Calculated properties

1. B2 C1 Se1 (space group R3m), 2D slab, 1 layer: PBE (remark: doubtful) electron affinity 3.23 eV
2. GaS (space group R-3m), sheet, 1 layer: PBE0+D3(BJ)-ATM electron affinity 3.01 eV
3. Nb2O5 (niobium(V) oxide) (space group P21/m), 2D slab, 1 layer: PBE+D3(BJ) electron affinity 6.35 eV [lab value: Nb2O5 (phase not stated): electron affinity = 4.25 eV]
4. ordered In0.5Al0.5P0.25As0.75 (010) (space group Cm), 8.2 Å film: LDA electron affinity 4.17 eV